compound, space group, theory, result
Ba6Zn5In, Cmmm, DFT-r2SCAN, Ba 5p orbital occupancy per atom 6.0; mean energy of the filled barium 5p states measured from the Fermi level -14.10 eV; Zn 3d orbital occupancy per atom 10; mean energy of the filled zinc 3d states measured from the Fermi level -7.23 eV; In 5s orbital occupancy per atom 1.7; mean energy of the filled indium 5s states measured from the Fermi level -4.94 eV
gold (Au), R-3m, DFT-r2SCAN, Au 5d orbital occupancy per atom 9.8; mean energy of the filled gold 5d states measured from the Fermi level -4.28 eV
LiAg4Cl7, Cm, DFT-r2SCAN, Ag 4d orbital occupancy per atom 9.7; mean energy of the filled silver 4d states measured from the Fermi level -2.77 eV; Cl 3p orbital occupancy per atom 5.5; mean energy of the filled chlorine 3p states measured from the Fermi level -2.78 eV
Ca4RhAu, C2/c, DFT-r2SCAN, Rh 4d orbital occupancy per atom 9.0; mean energy of the filled rhodium 4d states measured from the Fermi level -1.94 eV; Au 5d orbital occupancy per atom 9.9; mean energy of the filled gold 5d states measured from the Fermi level -4.81 eV
C21H24O8S2, P1, r2SCAN+rVV10, S 3p orbital occupancy per atom 1.6; band center ε_3p − E_VBM of occupied S states -6.67 eV
CeMn3Cr4O12, Im-3, r2SCAN+U, Ce 5d orbital occupancy per atom 1.2; band center ε_5d − E_VBM of occupied Ce states -5.15 eV; Ce 4f orbital occupancy per atom 1.2; band center ε_4f − E_VBM of occupied Ce states -0.39 eV; Mn 3d orbital occupancy per atom 4.9; band center ε_3d − E_VBM of occupied Mn states -5.29 eV
Zn4MnTe5, I-4, r2SCAN+rVV10, Zn 3d orbital occupancy per atom 10; band center ε_3d − E_VBM of occupied Zn states -6.86 eV; Mn 3d orbital occupancy per atom 5.4; band center ε_3d − E_VBM of occupied Mn states -3.05 eV; Te 5s orbital occupancy per atom 1.9; band center ε_5s − E_VBM of occupied Te states -11.09 eV
Mg6GaBi, Amm2, DFT-r2SCAN, Ga 4s orbital occupancy per atom 1.8; mean energy of the filled gallium 4s states measured from the Fermi level -5.96 eV; Ga 4p orbital occupancy per atom 3.2; mean energy of the filled gallium 4p states measured from the Fermi level -2.55 eV; Bi 6s orbital occupancy per atom 1.9; mean energy of the filled bismuth 6s states measured from the Fermi level -11.43 eV
CaPd2Al9, I41/amd, DFT-r2SCAN, Pd 4d orbital occupancy per atom 9.3; mean energy of the filled palladium 4d states measured from the Fermi level -4.71 eV; Al 3p orbital occupancy per atom 2.3; mean energy of the filled aluminum 3p states measured from the Fermi level -4.21 eV
TlAg2F6, P21/c, DFT-r2SCAN, Tl 6s orbital occupancy per atom 0.7; mean energy of the filled thallium 6s states measured from the Fermi level -6.71 eV; Tl 6p orbital occupancy per atom 0.5; mean energy of the filled thallium 6p states measured from the Fermi level -4.66 eV; Ag 4d orbital occupancy per atom 9.6; mean energy of the filled silver 4d states measured from the Fermi level -1.92 eV
Ir6GaAl5, Cmmm, DFT-r2SCAN, Al 3p orbital occupancy per atom 2.1; mean energy of the filled aluminum 3p states measured from the Fermi level -5.82 eV
Sr2GaSbS5, Cmc21, DFT-r2SCAN, Ga 4s orbital occupancy per atom 1.0; band center ε_4s − E_VBM of occupied Ga states -7.87 eV; Ga 4p orbital occupancy per atom 1.7; Sb 5s orbital occupancy per atom 1.9; band center ε_5s − E_VBM of occupied Sb states -7.92 eV; Sb 5p orbital occupancy per atom 2.3
K2NaAcCl6, P21/c, r2SCAN+rVV10, K 3p orbital occupancy per atom 6.0; band center ε_3p − E_VBM of occupied K states -10.85 eV; Ac 6d orbital occupancy per atom 1.6; Ac 5f orbital occupancy per atom 0.5; band center ε_5f − E_VBM of occupied Ac states -0.60 eV; Cl 3p orbital occupancy per atom 5.6
ScPd2Sn2, Pmmn, DFT-r2SCAN, Sc 3d orbital occupancy per atom 1.7; mean energy of the filled scandium 3d states measured from the Fermi level -2.49 eV; Pd 4d orbital occupancy per atom 9.3; mean energy of the filled palladium 4d states measured from the Fermi level -3.78 eV; Sn 5s orbital occupancy per atom 1.4; mean energy of the filled tin 5s states measured from the Fermi level -7.76 eV
La6CoRh2Au, R3, DFT-r2SCAN, La 5d orbital occupancy per atom 2.1; mean energy of the filled lanthanum 5d states measured from the Fermi level -1.82 eV; La 4f orbital occupancy per atom 0.2; mean energy of the filled lanthanum 4f states measured from the Fermi level -1.77 eV; Co 3d orbital occupancy per atom 8.0; mean energy of the filled cobalt 3d states measured from the Fermi level -1.59 eV
LiBH3, C2/m, DFT-r2SCAN, B 2p orbital occupancy per atom 2.9; band center ε_2p − E_VBM of occupied B states -2.32 eV; H 1s orbital occupancy per atom 1.0; band center ε_1s − E_VBM of occupied H states -3.94 eV
Ba8Bi10O27, R-3, DFT-r2SCAN, O 2p orbital occupancy per atom 5.1; mean energy of the filled oxygen 2p states measured from the Fermi level -3.28 eV
grandidierite (MgAl3SiO6(BO3)), -, DFT-r2SCAN, O 2p orbital occupancy per atom 5.2; band center ε_2p − E_VBM of occupied O states -2.77 eV
Cs2ReBrCl5, I4mm, r2SCAN+rVV10, Cl 3p orbital occupancy per atom 5.5; band center ε_3p − E_VBM of occupied Cl states -2.70 eV
Ba8AgAu5, I-4, DFT-r2SCAN, Ba 5p orbital occupancy per atom 6.0; mean energy of the filled barium 5p states measured from the Fermi level -14.53 eV; Ag 4d orbital occupancy per atom 9.9; mean energy of the filled silver 4d states measured from the Fermi level -5.17 eV; Au 5d orbital occupancy per atom 9.9; mean energy of the filled gold 5d states measured from the Fermi level -4.75 eV
Ba2NpNbO6, C2/m, r2SCAN+U, Nb 4d orbital occupancy per atom 2.6; band center ε_4d − E_VBM of occupied Nb states -6.00 eV; O 2p orbital occupancy per atom 4.9; band center ε_2p − E_VBM of occupied O states -4.58 eV
ZnCoFe4O8, R3m, r2SCAN+U, Zn 3d orbital occupancy per atom 9.9; band center ε_3d − E_VBM of occupied Zn states -5.11 eV; Co 3d orbital occupancy per atom 7.2; band center ε_3d − E_VBM of occupied Co states -2.83 eV; Fe 3d orbital occupancy per atom 5.7; band center ε_3d − E_VBM of occupied Fe states -6.48 eV
Rb3Cu2InF9, C2/m, r2SCAN+U, Rb 4p orbital occupancy per atom 6.0; mean energy of the filled rubidium 4p states measured from the Fermi level -10.55 eV; Cu 3d orbital occupancy per atom 9.5; mean energy of the filled copper 3d states measured from the Fermi level -2.67 eV; In 5s orbital occupancy per atom 0.4; mean energy of the filled indium 5s states measured from the Fermi level -8.30 eV
C4H6ClNO6S2, P212121, r2SCAN+rVV10, N 2p orbital occupancy per atom 3.9; band center ε_2p − E_VBM of occupied N states -4.81 eV; S 3p orbital occupancy per atom 1.6; band center ε_3p − E_VBM of occupied S states -6.52 eV; Cl 3p orbital occupancy per atom 5.0; band center ε_3p − E_VBM of occupied Cl states -2.04 eV
CsAm(SO4)2, P-3, DFT-r2SCAN, Cs 5p orbital occupancy per atom 6.0; band center ε_5p − E_VBM of occupied Cs states -7.17 eV; Am 6d orbital occupancy per atom 1.1; band center ε_6d − E_VBM of occupied Am states -5.85 eV; Am 5f orbital occupancy per atom 6.2; band center ε_5f − E_VBM of occupied Am states -0.51 eV
Ba6HfO8, Fm-3m, DFT-r2SCAN, Ba 5p orbital occupancy per atom 5.9; band center ε_5p − E_VBM of occupied Ba states -10.96 eV; Hf 5d orbital occupancy per atom 1.8; band center ε_5d − E_VBM of occupied Hf states -1.97 eV; O 2p orbital occupancy per atom 5.3; band center ε_2p − E_VBM of occupied O states -1.14 eV
Ti4PdCu, Cmmm, DFT-r2SCAN, Ti 3d orbital occupancy per atom 2.9; mean energy of the filled titanium 3d states measured from the Fermi level -1.40 eV; Pd 4d orbital occupancy per atom 9.3; mean energy of the filled palladium 4d states measured from the Fermi level -3.90 eV; Cu 3d orbital occupancy per atom 9.7; mean energy of the filled copper 3d states measured from the Fermi level -3.31 eV
RbCd(SCN)3, P21/c, DFT-r2SCAN, Rb 4p orbital occupancy per atom 6.0; band center ε_4p − E_VBM of occupied Rb states -9.60 eV; Cd 4d orbital occupancy per atom 10; band center ε_4d − E_VBM of occupied Cd states -7.08 eV; C 2p orbital occupancy per atom 2.1; band center ε_2p − E_VBM of occupied C states -3.83 eV
Rb2TcI4Cl2, C2/m, r2SCAN+rVV10, Rb 4p orbital occupancy per atom 6.0; band center ε_4p − E_VBM of occupied Rb states -10.08 eV; Tc 4d orbital occupancy per atom 5.4; band center ε_4d − E_VBM of occupied Tc states -3.03 eV; I 5p orbital occupancy per atom 5.4; band center ε_5p − E_VBM of occupied I states -1.63 eV
ZrAgAu, P21/m, DFT-r2SCAN, Zr 4d orbital occupancy per atom 3.2; mean energy of the filled zirconium 4d states measured from the Fermi level -2.63 eV; Ag 4d orbital occupancy per atom 9.7; mean energy of the filled silver 4d states measured from the Fermi level -5.58 eV; Au 5d orbital occupancy per atom 9.5; mean energy of the filled gold 5d states measured from the Fermi level -5.47 eV
Cs2RbTaTe4, I-42m, r2SCAN+rVV10, Cs 5p orbital occupancy per atom 6.0; band center ε_5p − E_VBM of occupied Cs states -8.24 eV; Rb 4p orbital occupancy per atom 6.0; band center ε_4p − E_VBM of occupied Rb states -10.99 eV; Ta 5d orbital occupancy per atom 3.7; band center ε_5d − E_VBM of occupied Ta states -1.69 eV
ZnGa3Sn, P21/m, DFT-r2SCAN, Zn 3d orbital occupancy per atom 9.9; mean energy of the filled zinc 3d states measured from the Fermi level -7.84 eV; Ga 4s orbital occupancy per atom 1.3; mean energy of the filled gallium 4s states measured from the Fermi level -5.95 eV; Ga 4p orbital occupancy per atom 2.1; mean energy of the filled gallium 4p states measured from the Fermi level -3.70 eV